Computed values

## tin tungstate (space group P21/c, No. 14), (201)-oriented surface
DFT-r2SCAN results
surface energy: 0.2 J m⁻²

## Hf3CO (space group R3m, No. 160), (01-15)-oriented surface
DFT-r2SCAN results
surface energy: 1.9 J m⁻²